Computed values

With PET-MAD-S 1.6 (machine-learned potential), we obtain for Cd5HgS5Se (P3m1) an isotropic shear modulus μ (Hill approximation) of 14.74 GPa, a VRH-averaged elastic modulus E of 40.79 GPa, an elastic tensor component C11 of 79.66 GPa, an elastic tensor component C12 of 51.01 GPa, an elastic tensor component C13 of 44.21 GPa and an elastic tensor component C33 of 86.68 GPa.
Calculations on SrPbCl2I2 (P-1) with rVV10 yield an isotropic shear modulus μ (Hill approximation) of 7.29 GPa, a VRH-averaged elastic modulus E of 19.78 GPa, a Poisson's ratio (Voigt–Reuss–Hill average) of 0.356, a longitudinal acoustic velocity (polycrystalline average) of 2.624 km s⁻¹ and a polycrystalline transverse sound velocity of 1.240 km s⁻¹.
With PET-OMat-S (machine-learned potential), we obtain for TaTi2Mo9 (Immm) an isotropic shear modulus μ (Hill approximation) of 77.50 GPa, a VRH-averaged elastic modulus E of 208.1 GPa, an ω_max(Γ) of the simulation cell of 278.9 cm⁻¹, a mixing energy relative to TiMo3 and TaMo3 in the Immm structure of -2.472 meV atom⁻¹, a Poisson's ratio (Voigt–Reuss–Hill average) of 0.343 and a longitudinal acoustic velocity (polycrystalline average) of 5.719 km s⁻¹.
Calculations on Cd6S5Se (P3m1) with PET-MAD-S 1.6 (machine-learned potential) yield an isotropic shear modulus μ (Hill approximation) of 14.67 GPa, a VRH-averaged elastic modulus E of 40.61 GPa, an elastic tensor component C11 of 79.92 GPa, an elastic tensor component C12 of 51.94 GPa, an elastic tensor component C13 of 43.91 GPa and an elastic tensor component C33 of 87.48 GPa.
Calculations on ordered Mg0.2Cd0.4Zn0.4Se (R3m) with PET-MAD-S 1.6 (machine-learned potential) yield an isotropic shear modulus μ (Hill approximation) of 19.98 GPa, a VRH-averaged elastic modulus E of 53.14 GPa, an elastic tensor component C11 of 78.70 GPa, an elastic tensor component C12 of 39.37 GPa, an elastic tensor component C13 of 33.90 GPa and an elastic tensor component C33 of 97.48 GPa.
With EAM (force field), we obtain for TiTaMoAl (F-43m) an isotropic shear modulus μ (Hill approximation) of 41.35 GPa, a VRH-averaged elastic modulus E of 112.5 GPa, an elastic tensor component C11 of 162.3 GPa, an elastic tensor component C12 of 121.2 GPa, an elastic tensor component C44 of 65.79 GPa and a Poisson's ratio (Voigt–Reuss–Hill average) of 0.361.
Calculations on LaPd2Ag3 (P6/mmm) with SevenNet-l3i5 (machine-learned potential) yield an isotropic shear modulus μ (Hill approximation) of 33.85 GPa, a VRH-averaged elastic modulus E of 90.78 GPa, an elastic tensor component C11 of 135.7 GPa, an elastic tensor component C12 of 75.98 GPa, an elastic tensor component C13 of 66.47 GPa and an elastic tensor component C33 of 168.8 GPa.
Calculations on ordered Mg0.5Hg0.5S0.25Se0.75 (P3m1) with MACE-MPA-0 (machine-learned potential) yield an isotropic shear modulus μ (Hill approximation) of 15.35 GPa, a VRH-averaged elastic modulus E of 41.30 GPa, an elastic tensor component C11 of 65.83 GPa, an elastic tensor component C12 of 37.46 GPa, an elastic tensor component C13 of 29.49 GPa and an elastic tensor component C33 of 75.08 GPa.
With PET-OMat-S (machine-learned potential), we obtain for HfTiSi (P-62m) an isotropic shear modulus μ (Hill approximation) of 74.47 GPa, a VRH-averaged elastic modulus E of 189.3 GPa, an elastic tensor component C11 of 231.7 GPa, an elastic tensor component C12 of 85.12 GPa, an elastic tensor component C13 of 104.6 GPa and an elastic tensor component C33 of 188.6 GPa.
Calculations on ordered In0.8Ga0.2P0.8Sb0.2 (Imm2) with PET-MAD-S 1.6 (machine-learned potential) yield an isotropic shear modulus μ (Hill approximation) of 29.39 GPa, a VRH-averaged elastic modulus E of 76.06 GPa, a Poisson's ratio (Voigt–Reuss–Hill average) of 0.294, a Vickers hardness predicted by an empirical model of 4.438 GPa, a longitudinal acoustic velocity (polycrystalline average) of 4.527 km s⁻¹ and a polycrystalline transverse sound velocity of 2.445 km s⁻¹.
Calculations on Co2PtNi (I4/mmm) with PET-OMat-S (machine-learned potential) yield an isotropic shear modulus μ (Hill approximation) of 94.33 GPa, a VRH-averaged elastic modulus E of 238.1 GPa, an elastic tensor component C11 of 251.7 GPa, an elastic tensor component C12 of 149.1 GPa, an elastic tensor component C13 of 114.0 GPa and an elastic tensor component C33 of 246.8 GPa.
With PET-MAD-S 1.6+D3(BJ) (machine-learned potential), we obtain for Ag2ZrCl6 (R-3) an isotropic shear modulus μ (Hill approximation) of 7.18 GPa, a VRH-averaged elastic modulus E of 19.37 GPa, an elastic tensor component C11 of 31.32 GPa, an elastic tensor component C12 of 18.22 GPa, an elastic tensor component C13 of 14.89 GPa and an elastic tensor component C33 of 33.22 GPa.
Calculations on VMo3N4 (P-6m2) with PET-OMat-S (machine-learned potential) yield an isotropic shear modulus μ (Hill approximation) of 220.7 GPa, a VRH-averaged elastic modulus E of 546.9 GPa, an elastic tensor component C11 of 596.4 GPa, an elastic tensor component C12 of 204.7 GPa, an elastic tensor component C13 of 197.2 GPa and an elastic tensor component C33 of 770.8 GPa.
Calculations on TaPtGa (F-43m) with PET-OMat-S (machine-learned potential) yield an isotropic shear modulus μ (Hill approximation) of 61.62 GPa, a VRH-averaged elastic modulus E of 164.5 GPa, an elastic tensor component C11 of 222.7 GPa, an elastic tensor component C12 of 137.9 GPa, an elastic tensor component C44 of 79.18 GPa and a Poisson's ratio (Voigt–Reuss–Hill average) of 0.335.
With PET-OMAD-S (machine-learned potential), we obtain for MgGeSe2 (P-3m1) an isotropic shear modulus μ (Hill approximation) of 31.65 GPa, a VRH-averaged elastic modulus E of 80.46 GPa, an elastic tensor component C11 of 92.55 GPa, an elastic tensor component C12 of 37.57 GPa, an elastic tensor component C13 of 39.50 GPa and an elastic tensor component C33 of 111.5 GPa.
With MACE-MPA-0+D3(BJ) (machine-learned potential), we obtain for BaCoAsO6 (P312) an isotropic shear modulus μ (Hill approximation) of 33.68 GPa, a VRH-averaged elastic modulus E of 89.62 GPa, an elastic tensor component C11 of 168.0 GPa, an elastic tensor component C12 of 82.70 GPa, an elastic tensor component C13 of 50.69 GPa and an elastic tensor component C33 of 114.8 GPa.
With PET-OMAD-S (machine-learned potential), we obtain for Li3ScPd4 (Im-3m) an isotropic shear modulus μ (Hill approximation) of 33.05 GPa, a VRH-averaged elastic modulus E of 88.36 GPa, an ω_max(Γ) of the simulation cell of 425.6 cm⁻¹, a mixing energy relative to ScPd and LiPd in the Pm-3m structure of -58.99 meV atom⁻¹, a Poisson's ratio (Voigt–Reuss–Hill average) of 0.337 and a longitudinal acoustic velocity (polycrystalline average) of 4.292 km s⁻¹.
Calculations on Ba2SrCaTa2O9 (P-3m1) with MACE-MPA-0+D3(BJ) (machine-learned potential) yield an isotropic shear modulus μ (Hill approximation) of 70.74 GPa, a VRH-averaged elastic modulus E of 179.2 GPa, an elastic tensor component C11 of 224.2 GPa, an elastic tensor component C12 of 88.97 GPa, an elastic tensor component C13 of 81.97 GPa and an elastic tensor component C33 of 201.1 GPa.
Calculations on GaSc2In2N5 (C2/m) with r²SCAN yield an isotropic shear modulus μ (Hill approximation) of 121.7 GPa, a VRH-averaged elastic modulus E of 303.8 GPa, a Poisson's ratio (Voigt–Reuss–Hill average) of 0.248, a longitudinal acoustic velocity (polycrystalline average) of 7.428 km s⁻¹ and a polycrystalline transverse sound velocity of 4.300 km s⁻¹.
With PET-OMat-S (machine-learned potential), we obtain for BaPdSb (P-6m2) an isotropic shear modulus μ (Hill approximation) of 17.35 GPa, a VRH-averaged elastic modulus E of 46.58 GPa, an elastic tensor component C11 of 88.17 GPa, an elastic tensor component C12 of 59.98 GPa, an elastic tensor component C13 of 29.06 GPa and an elastic tensor component C33 of 56.70 GPa.
With MACE-MPA-0 (machine-learned potential), we obtain for YNb2Al4 (I4/mmm) an isotropic shear modulus μ (Hill approximation) of 65.59 GPa, a VRH-averaged elastic modulus E of 164.8 GPa, an elastic tensor component C11 of 171.2 GPa, an elastic tensor component C12 of 77.88 GPa, an elastic tensor component C13 of 70.15 GPa and an elastic tensor component C33 of 245.3 GPa.
Calculations on MnGa2O4 (I-4) with GGA-PBEsol yield an isotropic shear modulus μ (Hill approximation) of 27.64 GPa, a VRH-averaged elastic modulus E of 75.19 GPa, an elastic tensor component C11 of 108.4 GPa, an elastic tensor component C12 of 83.46 GPa, an elastic tensor component C13 of 79.04 GPa and an elastic tensor component C33 of 106.4 GPa.
Calculations on LaNbO4 (P2/c) with r²SCAN yield an isotropic shear modulus μ (Hill approximation) of 57.96 GPa, a VRH-averaged elastic modulus E of 153.3 GPa, a Poisson's ratio (Voigt–Reuss–Hill average) of 0.323, a longitudinal acoustic velocity (polycrystalline average) of 6.100 km s⁻¹ and a polycrystalline transverse sound velocity of 3.121 km s⁻¹.
Calculations on Ti2Pt2SnSi (P-4m2) with r²SCAN yield an isotropic shear modulus μ (Hill approximation) of 70.18 GPa, a VRH-averaged elastic modulus E of 184.3 GPa, an ω_max(Γ) of the simulation cell of 342.0 cm⁻¹, a mixing energy relative to TiPtSn and TiPtSi in the F-43m structure of 24.84 meV atom⁻¹, a Poisson's ratio (Voigt–Reuss–Hill average) of 0.313 and a longitudinal acoustic velocity (polycrystalline average) of 5.194 km s⁻¹.